Simulation summary

[r2SCAN] LiMnNbO4 (P4322), fluorine substituting for oxygen (site 1 of 2), 1 out of 16: net spin magnetisation per cell = 19 μB, highest spin moment of any atom = 4.477 μB
[PBE+D3(BJ)] ordered MoS1.5Se0.5 (P-1), indium substituting for molybdenum (next to 4 S and 2 Se), 1 out of 8 (remark: doubtful: the moment doesn't fit the electron count, so bands are partly filled on this k-mesh): net spin magnetisation per cell = 0.564 μB, highest spin moment of any atom = 0.122 μB